First-principles data

rev-vdW-DF2//r2SCAN+rVV10 run on NiF2(110), reaction Ni* + 2 F* + Al(CH3)3(g) → Ni vacancy + NiF(CH3)(g) + AlF(CH3)2(g) at a top Ni atom (originally bonded to 5 F), 1.20 nm² cell (remark: r2SCAN+rVV10 missed its lab check on which materials etch) finished: net reaction energy per atom removed = 3.27 eV